First-principles data

In2SnO4 (space group Ama2) by HSE06, on the structure from r2SCAN -> electronic permittivity in HSE06 4.01
BaAg2GeS4 (space group I-42m, No. 121) by r2SCAN with independent particles and HSE06's gap, at 589 nm -> birefringence at 589 nm, if that lies below the direct gap 0.205, refractive index at 589 nm, if that lies below the direct gap 2.54
Ac4N3 (space group R-3m), (01-18) surface by r²SCAN -> surface energy 0.6 J/m²
ThIr2Si2(001) surface (space group P4/nmm, No. 129) by r²SCAN -> surface energy 1.9 J/m²